compound & system & theory & remark & QTAIM charge of the reacting Zr atom in the transition state [e] & QTAIM charge of the reacting O atom in the transition state [e] & QTAIM charge of the reacting S atom in the transition state [e] & QTAIM charge of the reacting F atom in the transition state [e] \\
\hline
clean (001)-oriented slab of monoclinic ZrO2 & etch step SF6(g) → F (on 2 Zr) + SF5 (on 1 O and 1 Zr) (SF6 breaking its S-F bond), 1.07 nm² cell & r2SCAN+rVV10 & the surface is metastable, as it has a lower form & 2.67 & -1.00 & 3.49 & -0.71 \\